Calculated properties

Task: estimate the optB88-vdW//rev-vdW-DF2 result for the splitting of surface-bound BO into adsorbed boron and oxygen atoms on Si-terminated TaSi2(10-12) (remark: the same calculation in rev-vdW-DF2 missed its lab check).
Answer: activation barrier relative to the adsorbed reactant 0.68 eV

Q: What does rev-vdW-DF2 give for the reaction Ir(acac)2* + O* → Ir(acac)* + CH3C(O)2CHC(CH3)O* on Ir(211) (acac: acetylacetonate) (remark: this method puts whole depositions too far uphill)?
A: The energy of reaction with all species adsorbed separately is 0.73 eV.

Task: estimate the ωB97M-V/SMD//B3LYP-D4 with 12 explicit outer waters result for the aqueous ligand exchange reaction [HfF4(OH)2]²⁻ + HF → [HfF5(OH)]²⁻ + H2O (remark: not checked against measurements, and ωB97M-V/SMD's mean absolute error on binding constants is 1.8 log units).
Answer: log_10 K (25 °C) 7.5 and standard-state reaction Gibbs free energy (25 °C) -42.6 kJ mol⁻¹

Task: estimate the r2SCAN+rVV10 result for the band of the Hf-O stretch of OH bonded to Hf (3 modes per cell) on amorphous HfO2 with 6.7 OH per nm² (1.2 nm² cell) (remark: such values missed their lab check in r2SCAN+rVV10; one small patch, and a learned potential made the glass).
Answer: intensity-weighted mean harmonic frequency 556 cm⁻¹ and harmonic wavenumber ν̃ of the deuterated analogue (D instead of H) 540 cm⁻¹

Q: What does CCSD(T)//ωB97X-D3(BJ) give for e + SiOBr2 → Br + SiOBr+ + 2e (dissociative ionization, gas phase) (remark: not checked against measurements)?
A: The E_th (thermochemical, 0 K) is 12.53 eV.

Task: estimate the scalar-relativistic r2SCAN result for an isolated S⁰–Ag⁰ atom pair (lowest electronic state found, classical scattering, repulsive part of the potential, vs. center-of-mass energy) (remark: not checked against measurements).
Answer: momentum transfer cross-section σ_mt at a collision energy of 100 eV 3.74 Å², momentum transfer cross-section σ_mt at a collision energy of 300 eV 2.35 Å², momentum transfer cross-section σ_mt at a collision energy of 1000 eV 1.25 Å² and momentum transfer cross-section σ_mt at a collision energy of 3000 eV 0.605 Å²

Q: What does HSE06 on r2SCAN geometries give for an O atom (neighbours Ga at 1.82 Å (which has 3 O), In at 2.13 Å (5 O), In at 2.19 Å (6 O); 2.79 Å from the defect) at an O vacancy (charge +1; the missing O was bonded to 1 In and 2 Ga; nearest metals Ga at 1.8 Å, Ga at 2.0 Å, In at 2.5 Å, In at 3.2 Å and Ga at 3.7 Å) in a-InGaZnO4 obtained at a quenching rate of 3 K ps⁻¹ (remark: a learned potential made the glass; this form is never the stable one in HSE06)?
A: The s-orbital spin population in the atom's PAW sphere is 0.003 electrons and the α minus β p-electron population in the atom's PAW sphere is 0.082 electrons.

Task: estimate the harmonic transition-state theory on optB88-vdW//rev-vdW-DF2 result for the elementary step SiI3N(CH3)2* + * → N(CH3)2* + SiI3* on Si-terminated Mo3Si(110) (remark: the same calculation in rev-vdW-DF2 missed its lab check on barriers; an adsorbate has partly split).
Answer: log10 of the forward rate constant in s⁻¹ at 200 °C 10.1, log10 of the forward rate constant in s⁻¹ at 300 °C 10.7 and log10 of the forward rate constant in s⁻¹ at 400 °C 11.0

Q: What does ωB97M-V//ωB97X-D3(BJ) give for the gas-phase dissociation PH(CF3)⁺ (rearranged) → P(CF3) + H⁺ (remark: not checked against measurements)?
A: The D(0 K) is 8.54 eV.

Task: estimate the r2SCAN+rVV10 result for the reaction O-H* + O-Hf(NMe2)3* → (O)2Hf(NMe2)2* + HNMe2 (later ligand exchange; following O-H* + Hf(NMe2)4 → O-Hf(NMe2)3* + HNMe2; the grafted Hf is bonded to two O and one OH of the surface) on hydroxylated monoclinic ZrO2(001), with 7.5 bridging OH per nm² (1.07 nm² cell) (remark: not checked against measurements; other bonds change too).
Answer: net reaction energy to the desorbed, separated products 0.85 eV, reaction energy to the adsorbed products, before desorption -0.19 eV and desorption energy of the gaseous product 1.04 eV

Q: What does r2SCAN + Landauer transport give for the interstitially H-doped Σ9 (221)[1-10] STGB in RuAl (structure type CsCl) (boundary loaded with 1.25 solute atoms per nm²) (remark: this method missed its lab check on pure metals' clean boundaries; may not be converged)?
A: The change in specific resistance relative to the clean grain boundary is 0.033 fΩ m², the ASR (area-specific resistance) is 0.883 fΩ m², the mean electron reflectivity is 54.9 % and the area-normalized Landauer conductance is 0.6218 ×10¹⁵ S/m².

Task: estimate the rev-vdW-DF2//r2SCAN+rVV10 result for the reaction Ga (adatom) + Si (top layer) → Ga (top layer) + Si (adatom) (incorporation of an adatom) on clean Si(001)-2×1, strained by −1.5% in its plane (2.29 nm² cell) (remark: not checked against measurements).
Answer: E_incorp (negative if energetically favourable) 0.31 eV